Formula  Functional  Density of states within about 0.4 eV of the Fermi energy [states/eV per atom]
C15 TiCo2  DFT (LDA)  1.427